GaV2O5 (P-1) by r²SCAN+U -> elastic constant (C44) 67.1 GPa, elastic constant (C55) 70.7 GPa, elastic constant (C66) 109 GPa, elastic constant (C14) 15.0 GPa, elastic constant (C15) -0.9 GPa, elastic constant (C16) 1.0 GPa